{"formula": "Ir (iridium)", "sg": "Fm-3m, #225", "case": "substitutional Br dopant", "xc": "r²SCAN + defect scattering theory", "residual resistivity increase per at.% of defects, dilute limit [μΩ cm per at.%]": 5.31}